1. niobium aluminum carbide NbAlC (P4/nmm), (110) face, 11.1 Å thick: BLYP (remark: doubtful: it includes the strain energy of another functional's geometry) surface energy 0.7 J/m2
2. Pd3Sb2S2 (I213), neutral Pd-on-Sb antisite, 28-atom cell: PBEsol (remark: doubtful: this method may have relaxed the cell to another structure than the given one) density of states within about 0.4 eV of the Fermi level 0.351 states/eV per atom